{"compound": "orthorhombic Zr3GaN", "space_group": "Cmcm, No. 63", "method": "PBEsol", "volume [A^3/atom]": 16.7}
{"compound": "triclinic Ag7Cu2", "space_group": "P-1, No. 2", "system": "(100) surface plane, 9.3 Å thick layer", "method": "r2SCAN", "density of states within about 0.2 eV of the Fermi energy [states/eV per atom]": 0.257}
{"compound": "monoclinic FePdSb4", "space_group": "P21/c, No. 14", "system": "(010) surface plane, 6.4 Å thick layer", "method": "TM", "remark": "doubtful: it includes the strain energy of another functional's geometry", "surface energy σ [J/m2]": 0.83}
{"compound": "RhPtCu4", "space_group": "P4/mmm", "system": "(110) surface, 7.7 Å film", "method": "AM05", "E_vac − EF [eV]": 4.80}
{"compound": "cubic HfPdCuGa", "space_group": "F-43m, No. 216", "system": "(110) surface plane, 8.8 Å thick layer", "method": "HLE17", "calculated E_gap [eV]": 0.00}
{"compound": "trigonal HfZr2Se3Te3", "space_group": "P3m1, No. 156", "system": "neutral missing Te atom (site 2 of 3), 36-atom cell, chemical potentials of the pure elements", "method": "r2SCAN", "remark": "doubtful: it includes the strain energy of another functional's geometry", "formation energy [eV]": 2.92}
{"compound": "tetragonal Ba2VS4", "space_group": "I4/mmm, No. 139", "system": "(001) surface plane, 15.6 Å thick layer", "method": "r2SCAN", "average nearest-neighbour interatomic distance [angstrom]": 2.628, "slab thickness between the outermost nuclei [angstrom]": 13.06, "minimum nearest-neighbour distance [angstrom]": 2.326}
{"compound": "V2AlGa2", "space_group": "P1", "method": "PBEsol", "density of states within about 0.4 eV of the Fermi energy [states/eV per atom]": 0.510, "E_mix (ref. V2Al3 and V2Ga3, both C2/m) [meV atom⁻¹]": -4.995}
{"compound": "orthorhombic Cd3Zn2S4Te", "space_group": "Imm2, No. 44", "method": "PBEsol+U", "calculated width of the largest electronic gap close to EF [eV]": 0.336, "calculated E_LUMO − E_HOMO [eV]": 0.336}
{"compound": "WRu2Si", "system": "(110) film, slab thickness of about 8 Å, indexed in the ordered cell, Ru atoms nearest the surface replaced with Ni", "method": "rev-vdW-DF2", "E_vac − EF [eV]": 4.64}
{"compound": "RuB", "system": "(11-20) film, ≈7 Å thick, Ru → Co substitution at the outermost Ru sites", "method": "r2SCAN", "density of states within about 0.2 eV of the Fermi energy [states/eV per atom]": 0.264, "near-EF spin polarization [%]": -10.59, "maximum spin magnetic moment on a single atom [μ_B]": 1.001}
{"compound": "rhombohedral Ag3Zn2Al6", "space_group": "R-3m, No. 166", "system": "Ga substitutional on Al (next to 9 Al and 3 Zn), 1 in every 24 substituted", "method": "r2SCAN+D3(BJ)-ATM", "remark": "doubtful: it includes the strain energy of another functional's geometry", "substitution energy [eV]": 0.13}